First-principles data

Q: What does vdW-DF-C09 give for cubic perovskite strontium zirconium trioxide?
A: The total energy with respect to the Pnma structure is 50.48 meV per atom.

Task: estimate the r2SCAN result for cinnabar-type mercury monoxide (remark: doubtful: it includes the strain energy of another functional's geometry).
Answer: total energy with respect to the Pnma structure 3.23 meV per atom

Task: estimate the PBE result for fluorite titanium(IV) oxide.
Answer: total energy with respect to the Pnma structure 292.7 meV per atom

Q: What does MACE-MPA-0+D3(BJ) (machine-learned potential) give for NbPO5 (P4/nmm) (started as P4/nmm)?
A: The total energy with respect to the Pnma structure is -8.70 meV per atom.

Q: What does MACE-MPA-0+D3(BJ) (machine-learned potential) give for BaI2 (P-62m)?
A: The total energy with respect to the Pnma structure is 6.78 meV per atom.

Task: estimate the PBEsol result for yttrium monoaluminate (YAlO3) (R-3c, No. 167).
Answer: total energy with respect to the Pnma structure 29.00 meV per atom

Task: estimate the r2SCAN+D3(BJ) result for HAlO2 (Pnnm, No. 58) (remark: doubtful: it includes the strain energy of another functional's geometry).
Answer: total energy with respect to the Pnma structure 32.45 meV per atom

Q: What does PET-MAD-S 1.6+D3(BJ) (machine-learned potential) give for strontium hafnium oxide (SrHfO3) (P4/mbm, No. 127)?
A: The total energy with respect to the Pnma structure is 14.36 meV per atom.

Q: What does rev-vdW-DF2 give for rock-salt SnSe (Fm-3m)?
A: The total energy with respect to the Pnma structure is -2.37 meV per atom.

Task: estimate the SevenNet-l3i5+D3(BJ) (machine-learned potential) result for BaH2 (P63/mmc).
Answer: total energy with respect to the Pnma structure 19.71 meV per atom

Q: What does PBEsol give for platinum monosilicide (PtSi) (P6_3/mmc, No. 194) (remark: doubtful: it includes the strain energy of another functional's geometry)?
A: The total energy with respect to the Pnma structure is 106.2 meV per atom.

Task: estimate the LAK result for cobalt monophosphide (CoP) (Fm-3m, No. 225) (remark: doubtful: it includes the strain energy of another functional's geometry).
Answer: total energy with respect to the Pnma structure 515.1 meV per atom

Task: estimate the PBEsol result for Mg2SiO4 (Fd-3m).
Answer: total energy with respect to the Pnma structure 49.63 meV per atom

Task: estimate the PBE result for nickel monosilicide (NiSi) (Pmmn, No. 59) (remark: doubtful: it includes the strain energy of another functional's geometry).
Answer: total energy with respect to the Pnma structure 51.74 meV per atom

Q: What does LDA give for nitrate of potash (KNO3) (Pmmn, No. 59) (input structure in space group P21/m)?
A: The total energy with respect to the Pnma structure is -1.80 meV per atom.

Task: estimate the PET-OMat-S (machine-learned potential) result for SrRuO3 (I4/mcm).
Answer: total energy with respect to the Pnma structure 6.27 meV per atom

Task: estimate the SevenNet-l3i5+D3(BJ) (machine-learned potential) result for calcium difluoride (CaF2) (P4/mmm, No. 123).
Answer: total energy with respect to the Pnma structure 202.4 meV per atom

Q: What does PBE+D3(BJ) give for cubic perovskite caesium lead bromide (remark: doubtful: it includes the strain energy of another functional's geometry)?
A: The total energy with respect to the Pnma structure is 37.39 meV per atom.

Task: estimate the PBEsol result for stannous sulfide (SnS) (P6_3mc, No. 186).
Answer: total energy with respect to the Pnma structure 193.7 meV per atom

Task: estimate the PET-MAD-S 1.6 (machine-learned potential) result for calcium dihydride (CaH2) (Fm-3m, No. 225).
Answer: total energy with respect to the Pnma structure -1.68 meV per atom

Q: What does rev-vdW-DF2 give for rock-salt germanium(II) sulfide (Fm-3m, No. 225)?
A: The total energy with respect to the Pnma structure is 45.54 meV per atom.

Task: estimate the SevenNet-l3i5 (machine-learned potential) result for sodium magnesium trifluoride (NaMgF3) (Pm-3m, No. 221).
Answer: total energy with respect to the Pnma structure 42.74 meV per atom

Task: estimate the SevenNet-l3i5 (machine-learned potential) result for β-MoGe2 (I4/mmm).
Answer: total energy with respect to the Pnma structure 7.13 meV per atom

Task: estimate the PBE result for lithium metatantalate (LiTaO3) (Cmcm, No. 63).
Answer: total energy with respect to the Pnma structure 38.34 meV per atom